Calculations on a tetragonal ordered MgSe<sub>0.8</sub>Te<sub>0.2</sub>(100) slab (I-4m2, no. 119) (8.6 Å film) with r²SCAN+D3(BJ) yield an electron affinity of 3.1 eV.